The (010) surface plane of Na5InO4 (#59) (3.8 Å slab) was studied in LDA (remark: doubtful: it includes the strain energy of another functional's geometry), where its surface energy σ equals 0.87 J/m^2.
The (110) surface of AuZnGe (F-43m) (10.7 Å film) was studied in SevenNet-l3i5 (machine-learned potential), where its surface energy σ equals 0.53 J/m^2.
Within WC, the (110) surface of Y2CoAl (P4/mmm) (9.6 Å film) (remark: doubtful: it includes the strain energy of another functional's geometry) is found to have a surface energy σ of 1.50 J/m^2.
Within PET-OMAD-S+D3(BJ) (machine-learned potential), the (110) surface plane of Ba2CaTeO6 (#225) (5.9 Å slab) is found to have a surface energy σ of 1.42 J/m^2.
The (11-20) surface plane of CoCu5Al (#160) (6.4 Å slab) was studied in r²SCAN, where its surface energy σ equals 1.62 J/m^2.
Within vdW-DF-C09, the (010) surface plane of Au6Ag5Sn (#12) (8.7 Å slab) (remark: doubtful: it includes the strain energy of another functional's geometry) is found to have a surface energy σ of 1.56 J/m^2.
The (001) surface plane of FrCdI3 (#12) (12.2 Å slab) was studied in GGA-PBEsol, where its surface energy σ equals 0.05 J/m^2.
The (10-10) surface plane of SrAgCu2Sb2 (#164) (7.6 Å slab) was studied in r2SCAN+SOC (remark: doubtful: it includes the strain energy of another functional's geometry), where its surface energy σ equals 0.73 J/m^2.
Within r²SCAN, the (110) surface plane of RuRh4Al5 (#123) (4.2 Å slab) is found to have a surface energy σ of 2.34 J/m^2.
Within LDA, the (10-10) surface plane of MgAgCl3 (#162) (11.4 Å slab) (remark: doubtful: it includes the strain energy of another functional's geometry) is found to have a surface energy σ of 0.45 J/m^2.
The (10-10) surface plane of Sr2MgS3 (#164) (3.5 Å slab) was studied in GGA-PBEsol, where its surface energy σ equals 0.98 J/m^2.
The (001) surface of TiNb10 (C2/m) (18.5 Å film) was studied in HSE (remark: doubtful: it includes the strain energy of another functional's geometry), where its surface energy σ equals 2.56 J/m^2.
The (110) surface plane of RhAsP (#14) (8.0 Å slab) was studied in GGA-PBEsol, where its surface energy σ equals 1.68 J/m^2.
The (11-20) surface plane of Sr2PtNiO6 (#148) (8.3 Å slab) was studied in r²SCAN, where its surface energy σ equals 1.23 J/m^2.
Within PET-OMat-S (machine-learned potential), the (001) surface of Sc3GeS2 (Immm) (22.3 Å film) is found to have a surface energy σ of 0.95 J/m^2.
The (010) surface plane of Ba2CN2Br2 (#12) (4.6 Å slab) was studied in PET-OMat-S (machine-learned potential), where its surface energy σ equals 0.25 J/m^2.